{"compound": "Ge₃C", "space_group": "P4̄m2, No. 115", "method": "revPBE", "elastic stiffness constant C33 [GPa]": 154.6, "elastic stiffness constant C44 [GPa]": 72.25, "Poisson's ratio from the Hill-averaged bulk and shear moduli": 0.215, "empirically estimated Vickers hardness [GPa]": 8.644, "longitudinal sound velocity vl (polycrystalline) [km s⁻¹]": 5.500, "shear sound speed (polycrystalline) [km s⁻¹]": 3.314}
{"compound": "K₂ClF", "space_group": "P4/mmm, No. 123", "method": "GGA-PBE", "elastic stiffness constant C33 [GPa]": 43.81, "elastic stiffness constant C44 [GPa]": 8.32, "Poisson's ratio from the Hill-averaged bulk and shear moduli": 0.260, "longitudinal sound velocity vl (polycrystalline) [km s⁻¹]": 4.175, "shear sound speed (polycrystalline) [km s⁻¹]": 2.379, "Debye temperature derived from elastic moduli [K]": 261.6}
{"compound": "ordered CuGa₀.₅Al₀.₅O₂", "space_group": "P3̄m1, No. 164", "method": "GGA-PBEsol", "elastic stiffness constant C33 [GPa]": 538.9, "elastic stiffness constant C44 [GPa]": 33.50}
{"compound": "AlGa₂N₃", "space_group": "P3̄m1, No. 164", "system": "in the unit cell of AlSc₂N₃", "method": "r²SCAN", "elastic stiffness constant C33 [GPa]": 419.6, "elastic stiffness constant C44 [GPa]": 76.79, "Poisson's ratio from the Hill-averaged bulk and shear moduli": 0.228, "longitudinal sound velocity vl (polycrystalline) [km s⁻¹]": 6.614, "shear sound speed (polycrystalline) [km s⁻¹]": 3.926, "Debye temperature derived from elastic moduli [K]": 593.3}